Calculated properties

According to transition-state theory on optB88-vdW//r2SCAN+rVV10, the reaction Mo(NtBu)2(NMe2)2 → Mo(NtBu)(NMe2)2* + NtBu* (Mo(NtBu)2(NMe2)2 = bis(tert-butylimido)bis(dimethylamido)molybdenum) at a full inhibitor layer of butylphosphonic acid (bound by BuPO3H2 → PC4H10O3* + ½ H2; 5.4 per nm²) on bare W(110) surface (1.48 nm² cell, gas at 10 Pa) (remark: not checked against measurements; a structure isn't fully relaxed; a surface atom is drawn up, over an unknown barrier; from a constrained structure, not a true saddle; its electronic state is in doubt; the inhibitors move aside, over an unknown barrier; the top may be a constrained point on the way into the layer; with estimated vibrations) has a log10 of the rate constant from the adsorbed state in s⁻¹ at 250 °C of -94.4.